Simulation summary

Crystal, Symmetry, Case, Method, Result
(11-20)-oriented trigonal BaCa2Br6 surface, P-31m, 11.0 Å thick layer, DFT-PBEsol, electron affinity 2.57 eV
tetragonal Ta8Ru, I4/mmm, -, DFT (r2SCAN), lattice constant a 9.834 Å; lattice constant c 3.245 Å; density 16.39 g/cm³; mean distance to the nearest neighbour 2.806 Å; shortest distance between two atoms 2.787 Å
M-yttrium orthotantalate, -, "Cu dopant on a Ta site, 25% Cu substitution", HSE12s, net spin moment of the cell 2 μB; largest spin moment on one atom 0.777 μB
Sr2PbO4-type dicadmium stannate, -, -, hybrid DFT (HSE06), calculated band gap 2.08 eV